{"compound": "GaAs(110) + 3.0 Cl/nm² (adsorbed on the bare surface)", "system": "reaction 1/2 Cl2(g) → Cl(surface), surface area of 1.35 nm² per cell", "method": "r2SCAN+rVV10", "remark": "this method missed its lab check on metals; a rebuilt layer, which a real surface needn't reach", "mean reaction energy (from zero up to this coverage) [eV]": -1.83, "mean reaction energy (from 1.5 per nm² up to this coverage) [eV]": -1.96}
{"compound": "initially bare Ru(0001), after adsorbing 11.9 O per nm²", "system": "reaction H2O(g) → O(surface) + H2(g), 0.76 nm² cell", "method": "r2SCAN+rVV10", "remark": "this method missed its lab check", "mean reaction energy (from zero up to this coverage) [eV]": -0.20}
{"compound": "OH-covered bixbyite-type In2O3(111) with 3.4 nm⁻² bridge-bonded OH, after one-for-one Br-for-OH exchange of 2.3 OH nm⁻²", "system": "reaction OH(surface) + HBr(g) → Br(surface) + H2O(g), surface area of 1.78 nm² per cell", "method": "RPBE//r2SCAN+rVV10", "remark": "not checked against measurements", "mean reaction energy (from zero up to this coverage) [eV]": -0.88, "mean reaction energy (from 1.1 per nm² up to this coverage) [eV]": -0.72}
{"compound": "HF-dosed m-ZrO2(-111), initially clean, at an uptake of 10.5 HF nm⁻²", "system": "reaction HF(g) → HF(surface, split or whole), surface area of 1.33 nm² per cell", "method": "rev-vdW-DF2//r2SCAN+rVV10", "remark": "not checked against measurements; a rebuilt layer, which a real surface needn't reach", "mean reaction energy (from zero up to this coverage) [eV]": -1.34, "mean reaction energy (from 6.8 per nm² up to this coverage) [eV]": -0.83}
{"compound": "initially bare Si(100), with buckled dimers (p(2×2)), after adsorbing 3.4 HCl per nm²", "system": "reaction HCl(g) → HCl(surface, split or whole), 1.18 nm² cell", "method": "rev-vdW-DF2//r2SCAN+rVV10", "remark": "r2SCAN+rVV10 missed its lab check on metals", "mean reaction energy (from zero up to this coverage) [eV]": -2.73, "mean reaction energy (from 1.7 per nm² up to this coverage) [eV]": -2.77}
{"compound": "initially bare NiAl(110), after adsorbing 8.7 Br per nm²", "system": "reaction Br(g) → Br(surface), 0.92 nm² cell", "method": "rev-vdW-DF2//r2SCAN+rVV10", "remark": "r2SCAN+rVV10 missed its lab check", "mean reaction energy (from zero up to this coverage) [eV]": -2.92}
{"compound": "rearranged form of bare monoclinic HfO2(001), after replacing 11.4 O per nm² by S", "system": "reaction O(surface) + 1/2 S2(g) → S(surface) + 1/2 O2(g), surface area of 1.05 nm² per cell", "method": "RPBE//r2SCAN+rVV10", "remark": "not checked against measurements; a rebuilt layer, which a real surface needn't reach", "mean reaction energy (from zero up to this coverage) [eV]": 2.10}
{"compound": "fluorinated ZnO(0001) (wurtzite, starting from 5.6 bridging F/nm², 5.5 O/nm² removed, 2 F added per removed O)", "system": "reaction O(surface) + F2(g) → 2 F(surface) + 1/2 O2(g), surface area of 1.08 nm² per cell", "method": "rev-vdW-DF2//r2SCAN+rVV10", "remark": "not checked against measurements; the polar slab has an unscreened field", "mean reaction energy (from zero up to this coverage) [eV]": -4.45}
{"compound": "AlN(0001), with NH2 on three in four of the top Al atoms and NH3 on the rest, after replacing 3.0 NH2 per nm² by Cl", "system": "reaction NH2(surface) + HCl(g) → Cl(surface) + NH3(g), 1.00 nm² cell", "method": "rev-vdW-DF2//r2SCAN+rVV10", "remark": "not checked against measurements; the polar slab has an unscreened field", "mean reaction energy (from zero up to this coverage) [eV]": -0.96, "mean reaction energy (from 1.0 per nm² up to this coverage) [eV]": -0.90}
{"compound": "initially bare Cu(110), after adsorbing 2.8 I per nm²", "system": "reaction HI(g) → I(surface) + 1/2 H2(g), 0.72 nm² cell", "method": "r2SCAN+rVV10", "remark": "this method missed its lab check", "mean reaction energy (from zero up to this coverage) [eV]": -2.26}
{"compound": "HF-modified hydroxylated α-cristobalite SiO2(101), starting from 4.9 single silanols per nm² and adsorbing 2.5 HF per nm²", "system": "reaction HF(g) → HF(surface, split or whole), surface area of 1.63 nm² per cell", "method": "RPBE//r2SCAN+rVV10", "remark": "not checked against measurements", "mean reaction energy (from zero up to this coverage) [eV]": -0.78, "mean reaction energy (from 1.2 per nm² up to this coverage) [eV]": -0.76}
{"compound": "initially clean diamond(100)-(2×1) with symmetric dimers after adsorption of 19.8 H atoms per nm²", "system": "reaction 1/2 H2(g) → H(surface), surface area of 1.01 nm² per cell", "method": "rev-vdW-DF2//r2SCAN+rVV10", "remark": "r2SCAN+rVV10 missed its lab check on metals; a rebuilt layer, which a real surface needn't reach; r2SCAN+rVV10's magnetism here may be an artefact", "mean reaction energy (from zero up to this coverage) [eV]": -1.46, "mean reaction energy (from 15.8 per nm² up to this coverage) [eV]": 0.20}
{"compound": "reconstruction of the clean β-phase Si3N4 (0001) face, with 2.7 N removed per nm² and 3 F put in place of each", "system": "reaction N(surface) + 3 HF(g) → 3 F(surface) + NH3(g), surface area of 1.50 nm² per cell", "method": "r2SCAN+rVV10", "remark": "not checked against measurements; a rebuilt layer, which a real surface needn't reach; its edge-sharing tetrahedra may be unusually reactive; this coverage is unstable against its neighbours, or a lower structure was missed", "mean reaction energy (from zero up to this coverage) [eV]": -7.64, "mean reaction energy (from 2.0 per nm² up to this coverage) [eV]": -2.74}
{"compound": "InP(110) + 16.3 Cl/nm² (adsorbed on the bare surface)", "system": "reaction HCl(g) → Cl(surface) + 1/2 H2(g), surface area of 1.47 nm² per cell", "method": "RPBE//r2SCAN+rVV10", "remark": "r2SCAN+rVV10 missed its lab check on metals; a rebuilt layer, which a real surface needn't reach", "mean reaction energy (from zero up to this coverage) [eV]": -0.23}
{"compound": "initially clean W(110) after adsorption of 7.1 F atoms per nm²", "system": "reaction 1/2 F2(g) → F(surface), surface area of 0.85 nm² per cell", "method": "rev-vdW-DF2//r2SCAN+rVV10", "remark": "r2SCAN+rVV10 missed its lab check", "mean reaction energy (from zero up to this coverage) [eV]": -3.96, "mean reaction energy (from 4.7 per nm² up to this coverage) [eV]": -4.06}
{"compound": "initially clean Au(100) after adsorption of 8.9 Br atoms per nm²", "system": "reaction 1/2 Br2(g) → Br(surface), surface area of 1.34 nm² per cell", "method": "r2SCAN+rVV10", "remark": "this method missed its lab check; a rebuilt layer, which a real surface needn't reach", "mean reaction energy (from zero up to this coverage) [eV]": -1.12, "mean reaction energy (from 5.9 per nm² up to this coverage) [eV]": -0.40}
{"compound": "initially bare Al(111), after adsorbing 3.6 N per nm²", "system": "reaction N(g) → N(surface), 0.83 nm² cell", "method": "RPBE//r2SCAN+rVV10", "remark": "r2SCAN+rVV10 missed its lab check; a rebuilt layer, which a real surface needn't reach", "mean reaction energy (from zero up to this coverage) [eV]": -6.09}
{"compound": "4H-SiC(0001), with one H on each top Si atom, after adsorbing 8.1 H per nm²", "system": "reaction 1/2 H2(g) → H(surface), 0.98 nm² cell", "method": "RPBE//r2SCAN+rVV10", "remark": "r2SCAN+rVV10 missed its lab check on metals; a rebuilt layer, which a real surface needn't reach; on the hexagonally stacked one of this polytype's two terraces", "mean reaction energy (from zero up to this coverage) [eV]": 0.14, "mean reaction energy (from 6.1 per nm² up to this coverage) [eV]": -0.20}
{"compound": "initially bare Si0.5Ge0.5(100), with buckled dimers (p(2×2)), after adsorbing 8.2 Br per nm²", "system": "reaction Br(g) → Br(surface), surface area of 1.23 nm² per cell", "method": "rev-vdW-DF2//r2SCAN+rVV10", "remark": "r2SCAN+rVV10 missed its lab check on metals; a rebuilt layer, which a real surface needn't reach; one random arrangement of the alloy", "mean reaction energy (from zero up to this coverage) [eV]": -2.94}
{"compound": "initially bare CoSi2(111), ending in a Si-Co-Si trilayer, after adsorbing 8.2 F per nm²", "system": "reaction F(g) → F(surface), surface area of 1.10 nm² per cell", "method": "r2SCAN+rVV10", "remark": "not checked against measurements", "mean reaction energy (from zero up to this coverage) [eV]": -5.31}
{"compound": "initially clean Mo(110) after adsorption of 4.8 S atoms per nm²", "system": "reaction 1/2 S2(g) → S(surface), surface area of 0.84 nm² per cell", "method": "rev-vdW-DF2//r2SCAN+rVV10", "remark": "r2SCAN+rVV10 missed its lab check", "mean reaction energy (from zero up to this coverage) [eV]": -3.78, "mean reaction energy (from 3.6 per nm² up to this coverage) [eV]": -3.46}
{"compound": "hydroxylated rutile SnO2(110), with 4.7 terminal OH and 4.7 bridging OH per nm², after replacing 0.8 OH per nm² by Cl", "system": "reaction OH(surface) + HCl(g) → Cl(surface) + H2O(g), surface area of 1.29 nm² per cell", "method": "RPBE//r2SCAN+rVV10", "remark": "not checked against measurements; sensitive to the slab's thickness", "mean reaction energy (from zero up to this coverage) [eV]": -0.30}
{"compound": "fluorinated MgO(111) with 13.1 bridging F atoms per nm², in which 4.4 O atoms per nm² are then each replaced by 2 F", "system": "reaction O(surface) + F2(g) → 2 F(surface) + 1/2 O2(g), surface area of 0.92 nm² per cell", "method": "RPBE//r2SCAN+rVV10", "remark": "not checked against measurements; a rebuilt layer, which a real surface needn't reach", "mean reaction energy (from zero up to this coverage) [eV]": -4.69}
{"compound": "initially bare RuAl(110), after adsorbing 4.0 O per nm²", "system": "reaction O(g) → O(surface), 1.00 nm² cell", "method": "rev-vdW-DF2//r2SCAN+rVV10", "remark": "r2SCAN+rVV10 missed its lab check; r2SCAN+rVV10's magnetism here may be an artefact; this coverage is unstable against its neighbours, or a lower structure was missed", "mean reaction energy (from zero up to this coverage) [eV]": -6.24}
{"compound": "chlorine-exchanged hydroxylated α-Al2O3(0001) (15.3 bridging OH nm⁻², 15.3 nm⁻² of them replaced by Cl)", "system": "reaction OH(surface) + HCl(g) → Cl(surface) + H2O(g), surface area of 1.37 nm² per cell", "method": "RPBE//r2SCAN+rVV10", "remark": "not checked against measurements; a rebuilt layer, which a real surface needn't reach", "mean reaction energy (from zero up to this coverage) [eV]": 0.28, "mean reaction energy (from 10.2 per nm² up to this coverage) [eV]": 0.74}
{"compound": "monolayer MoS2 with Cl_S substitutions at a density of 8.6 nm⁻²", "system": "reaction S(surface) + 1/2 Cl2(g) → Cl(surface) + 1/2 S2(g), surface area of 1.40 nm² per cell", "method": "RPBE//r2SCAN+rVV10", "remark": "not checked against measurements; a rebuilt layer, which a real surface needn't reach", "mean reaction energy (from zero up to this coverage) [eV]": 1.21}
{"compound": "initially bare amorphous InGaZnO4, after adsorbing 7.7 HF per nm²", "system": "reaction HF(g) → HF(surface, split or whole), 1.16 nm² cell", "method": "rev-vdW-DF2//r2SCAN+rVV10", "remark": "not checked against measurements; a rebuilt layer, which a real surface needn't reach; one patch of a glass that a learned potential made", "mean reaction energy (from zero up to this coverage) [eV]": -1.41, "mean reaction energy (from 6.0 per nm² up to this coverage) [eV]": -1.19}
{"compound": "initially unpassivated, dimerized germanium (100) in the buckled p(2×2) structure, after taking up 0.8 HBr per nm² by adsorption", "system": "reaction HBr(g) → HBr(surface, split or whole), surface area of 1.28 nm² per cell", "method": "rev-vdW-DF2//r2SCAN+rVV10", "remark": "r2SCAN+rVV10 missed its lab check on metals", "mean reaction energy (from zero up to this coverage) [eV]": -1.77}
{"compound": "initially bare Pt(111), after adsorbing 11.2 I per nm²", "system": "reaction I(g) → I(surface), 0.80 nm² cell", "method": "rev-vdW-DF2//r2SCAN+rVV10", "remark": "r2SCAN+rVV10 missed its lab check; a rebuilt layer, which a real surface needn't reach; r2SCAN+rVV10's magnetism here may be an artefact", "mean reaction energy (from zero up to this coverage) [eV]": -2.07}
{"compound": "hydroxyl-covered β-Ga2O3(010) (terminal OH: 5.8/nm², bridging OH: 5.8/nm²) after an uptake of 0.7 HF/nm²", "system": "reaction HF(g) → HF(surface, split or whole), surface area of 1.37 nm² per cell", "method": "r2SCAN+rVV10", "remark": "not checked against measurements", "mean reaction energy (from zero up to this coverage) [eV]": -1.52}
{"compound": "initially clean Ni(111) after adsorption of 4.8 H atoms per nm²", "system": "reaction 1/2 H2(g) → H(surface), surface area of 0.62 nm² per cell", "method": "r2SCAN+rVV10", "remark": "this method missed its lab check", "mean reaction energy (from zero up to this coverage) [eV]": -0.55, "mean reaction energy (from 1.6 per nm² up to this coverage) [eV]": -0.56}
{"compound": "TiN(100) + 2.8 Br/nm² (adsorbed on the bare surface)", "system": "reaction Br(g) → Br(surface), surface area of 0.71 nm² per cell", "method": "r2SCAN+rVV10", "remark": "not checked against measurements", "mean reaction energy (from zero up to this coverage) [eV]": -3.57}